First-principles data

1. TaZrMo4 in F-43m, at 10 GPa: BLYP calculated band gap 0.00 eV
2. AuBiNF in P3m1, no. 156: vdW-DF-cx calculated band gap 0.00 eV